Calculated properties

At the r²SCAN level, an O atom (bonded to 1 In, 2 Ga and 1 Zn; to 1 In, 1 Ga and 1 Zn without the defect; 2.94 Å from the defect) at interstitial H (charge -1; as a hydroxyl; nearest metals Zn at 2.6 Å, In at 2.7 Å, In at 2.7 Å, In at 2.7 Å and In at 2.9 Å) in a-InGaZnO4 obtained at a quenching rate of 270 K ps⁻¹ (remark: such values missed their lab check; a learned potential made the glass; it may ionize in a larger cell; metals trap two of the electrons, and in HSE06 such forms are almost never as stable as charge +1) shows a quadrupole coupling C_Q of ¹⁷O of -2.36 MHz and a field-gradient asymmetry η of 0.84. According to HSE06 on r2SCAN geometries, an O atom (bonded to 3 In and 1 Zn at 2.00 to 2.29 Å) in amorphous indium gallium zinc oxide with an atomic ratio of In:Ga:Zn = 4:2:3 (undefected host, quenched structure no. 1) (remark: such values missed their lab check; a learned potential made the glass) has a quadrupole coupling C_Q of ¹⁷O of -2.19 MHz.